interstitial carbon near the 4H-SiC(11-20)/SiO2 interface, 0.7 Å into the amorphous SiO2 from interface 2, bonded to 1 C + 1 O at charge +2, bonded to 1 O + 2 Si at charge -2
functional: HSE06 hybrid DFT
remark: one site in one model; includes a wider rearrangement of the stack; this method missed its lab check
(0/-1) charge transition level above the VBM of amorphous SiO2: 5.23 eV
(0/-1) charge transition level below the CBM of amorphous SiO2: 2.24 eV